{"compound": "hcp Ru(10-10) with 16.3 O atoms per nm², deposited at random and annealed", "system": "mean of 2 samples, cut with its top layer 0.78 Å above the next, 92 Å² surface cell", "method": "r²SCAN", "remark": "not checked against measurements", "k∥-conserving fraction of electron reflection": 0.36, "R_inter (fraction of electrons reflected into another band)": 0.56}